First-principles data

crystal & system & method & remark & barrier height for polarization switching [meV per formula unit] \\
\hline
Pca21-phase ZrO2 doped with 3.12% Al and 3.12% Sc (cation-site basis) and containing 1.56% compensating O vacancies (O-site basis) & unstressed, one Zr30AlScO63 SQS, +P to −P along the lowest unconstrained path located, 32 f.u. switched & HSE06 on r²SCAN+rVV10 geometries & not checked against measurements & 27.8 \\